DFT results

[HSE] orthorhombic RuI2Br in Amm2, no. 38: computed bandgap = 0.87 eV
[GW (G₀W₀@r²SCAN)] monoclinic potassium sodium titanium oxide (KNaTiO3) in C2/c, no. 15: computed bandgap = 6.43 eV
[r²SCAN] orthorhombic Sr-Zn-Al compound Sr2ZnAl2 in Immm, no. 71: computed bandgap = 0.00 eV
[HSE] Rb2CdThSe4 in P2/m: computed bandgap = 2.34 eV
[HSE] trigonal lanthanum chromium tin oxide (LaCrSnO6) in P-31c, no. 163: computed bandgap = 2.05 eV
[HSE] triclinic C5H11Cl3GaN in P-1, no. 2: computed bandgap = 6.68 eV
[r²SCAN] orthorhombic USeS in Pnma, no. 62: computed bandgap = 0.00 eV
[HSE] monoclinic barium vanadium sulfide (Ba3V4S13) in C2/c, no. 15: computed bandgap = 1.90 eV